Simulation summary

HfTaC2 (hafnium tantalum carbide) (R-3m, rhombohedral), substitutional titanium on the hafnium site, 1 in 7 by MACE-MPA-0 (machine-learned potential) → energy of substitution 0.39 eV
SnSi2Ge3 (P3m1, trigonal), substitutional antimony on the germanium site (next to 1 Ge and 3 Sn), 1 in 12 by DFT-r2SCAN (remark: doubtful: it includes the strain energy of another functional's geometry) → energy of substitution 0.87 eV
MnS (manganese sulfide) (R-3m, rhombohedral), substitutional bismuth on the manganese site, 1 in 14 by DFT-PBE (remark: doubtful) → energy of substitution 2.00 eV
ScGeSbTe4 (R3m, rhombohedral), substitutional lithium on the germanium site, 1 in 4 by SevenNet-l3i5 (machine-learned potential) (remark: doubtful: it includes the strain energy of another functional's geometry) → energy of substitution -0.88 eV
Hf2TiSe6 (hafnium titanium selenide) (P-3m1, trigonal), substitutional niobium on the titanium site, 1 in 4 by MACE-MPA-0 (machine-learned potential) (remark: doubtful: it includes the strain energy of another functional's geometry) → energy of substitution 0.94 eV
TaNbMo2P4 (Amm2), W substituting for Mo (site 1 of 2), 1 in 6 by DFT-PBE (remark: doubtful: it relaxed to a cell whose proportions differ from the given one's by over 8%) → energy of substitution 0.40 eV
In2GaAlSb4 (indium gallium aluminum antimonide) (Pmm2, orthorhombic), substitutional magnesium on the indium site, 1 in 8 by PET-MAD-S 1.6 (machine-learned potential) → energy of substitution -0.07 eV
WMoS2Se2 (P-6m2, hexagonal), substitutional antimony on the tungsten site, 1 in 4 by PBE+D3(BJ) → energy of substitution 4.67 eV
TiSn3S6Se2 (Cm, monoclinic), substitutional bromine on the selenium site (next to 2 Sn and 1 Ti), 1 in 4 by DFT-PBE (remark: doubtful: it includes the strain energy of another functional's geometry) → energy of substitution -0.91 eV
Al4PAs2Sb (P-42m, tetragonal), substitutional germanium on the phosphorus site, 1 in 4 by PET-OMAD-S (machine-learned potential) → energy of substitution 1.61 eV
In3PAs2 (Pmm2, orthorhombic), substitutional germanium on the phosphorus site, 1 in 4 by WC (remark: doubtful: it includes the strain energy of another functional's geometry) → energy of substitution 1.18 eV
Si4Ge3Sn (R3m), Bi substituting for Sn, 1 in 4 by optB88-vdW (remark: doubtful: it includes the strain energy of another functional's geometry) → energy of substitution 0.98 eV
Pd2AuSn2 (P3m1), In substituting for Sn (6-fold site), 1 in 12 by PET-OMAD-S (machine-learned potential) → energy of substitution -0.04 eV
InGa2AlAs4 (indium gallium aluminum arsenide) (R3m, rhombohedral), substitutional nitrogen on the arsenic site (next to 4 Ga), 1 in 16 by PET-MAD-S 1.6+D3(BJ) (machine-learned potential) → energy of substitution 1.69 eV
TaSi4C5 (P3m1, trigonal), substitutional boron on the carbon site (site 5 of 5), 1 in 20 by PET-OMAD-S (machine-learned potential) → energy of substitution 1.05 eV
InGaSSe (R3m, rhombohedral), substitutional nitrogen on the sulfur site (next to 3 In), 1 in 8 by rev-vdW-DF2 → energy of substitution 2.74 eV